With r2SCAN+rVV10, we obtain for the band of the antisymmetric C-H stretch of CH3 bonded to C (2 modes per cell) at the reacting site after the step O-H* + Si(nPr)(OMe)3 → O-Si(nPr)(OMe)2* + MeOH on hydroxylated (101) face of α-cristobalite SiO2 with 4.9 OH nm⁻² present as single silanols (cell covering 1.6 square nanometres) (remark: not checked against measurements; the product may have lower forms) an infrared intensity per cell for polarization perpendicular to the surface of 23 km/mol.

Calculations on the band of the antisymmetric deformation of GeH3 bonded to Si (2 modes per cell) at the reacting site after the step GeH4(g) → GeH3* + H* (at the two atoms of one dimer (bare Si and bare Si)) on bare Si(001)-2×1 (cell covering 2.4 square nanometres) with PBEsol (remark: not checked against measurements; the product may have lower forms; rough, from few k-points) yield an infrared intensity per cell, sum of the two in-plane polarizations of 80 km/mol.

With PBEsol, we obtain for the band of the symmetric N-H stretch of weakly hydrogen-bonded NH2 bonded to Si (one mode per cell) at the reacting site after the step N-H* + HfCp(NMe2)3 → N-Hf(C5H5)(NMe2)2* + HNMe2 on β-Si3N4(0001) with NH2 and NH coverages of 6.0 and 6.0 nm⁻² (cell covering 1.5 square nanometres) (remark: not checked against measurements; the product may have lower forms) an infrared intensity per cell for polarization perpendicular to the surface of 0.0 km/mol.